Within G0W0 from r²SCAN, Nb4Mn2Ge [Cmmm] (start: r²SCAN) is found to have a quasiparticle weight Z at the Fermi level by G0W0 from r2SCAN of 0.67, a narrowing of the bands at the Fermi level by G0W0 from r2SCAN of 0.00 % and an occupied bandwidth by G0W0 from r2SCAN of 6.40 eV.

LiPd7 [Fm-3m] (start: r²SCAN) was studied in G0W0 from r²SCAN, where its quasiparticle weight Z at the Fermi level by G0W0 from r2SCAN equals 0.66, its narrowing of the bands at the Fermi level by G0W0 from r2SCAN equals 8 % and its occupied bandwidth by G0W0 from r2SCAN equals 7.21 eV.

VNiB [Pnma] (start: r²SCAN) was studied in G0W0 from r²SCAN, where its quasiparticle weight Z at the Fermi level by G0W0 from r2SCAN equals 0.65, its narrowing of the bands at the Fermi level by G0W0 from r2SCAN equals 6 % and its occupied bandwidth by G0W0 from r2SCAN equals 7.03 eV.